First-principles data

## Fe3CrMo2O12 (space group P-1)
r2SCAN+U results
bulk modulus: 118 GPa

## LaIr2Al3 (space group Cmcm)
r²SCAN results
bulk modulus: 130 GPa

## FeCoAl2 (space group P4/mmm)
r²SCAN results
bulk modulus: 153 GPa

## FeAg (space group P4/mmm, no. 123)
r²SCAN results
bulk modulus: 128 GPa

## W2Ni3B (space group P6_3/mmc, no. 194)
r²SCAN results
bulk modulus: 299 GPa

## Hf6GaSb (space group Pm-3, no. 200)
r²SCAN results
bulk modulus: 118 GPa

## KBa2SrCrTiRu2O12 (space group P2_1/m, no. 11)
r²SCAN results
bulk modulus: 130 GPa

## LaNb2O6 (space group Pnma, no. 62)
r²SCAN results
bulk modulus: 167 GPa

## Ag2TaSbO6 (space group C2/m, no. 12)
r²SCAN results
bulk modulus: 74 GPa

## AgZnGaSe3 (space group Cm)
r2SCAN+rVV10 results
bulk modulus: 63 GPa

## Sr2La2Fe8Ge3Si5 (space group P4mm, no. 99)
r²SCAN results
bulk modulus: 84 GPa

## Ge2SeS (space group P2_1/m, no. 11)
r2SCAN+rVV10 results
bulk modulus: 30 GPa

## MnFe3ScIn3O12 (space group Pmma, no. 51)
r2SCAN+U+rVV10 results
bulk modulus: 192 GPa

## Fe2VGe (space group Fm-3m)
r²SCAN results
bulk modulus: 182 GPa

## Y2ZrCo2 (space group P4/mbm, no. 127)
GGA-PBEsol results
bulk modulus: 98 GPa

## Mn3FeAl11 (space group P1, no. 1)
r²SCAN results
bulk modulus: 109 GPa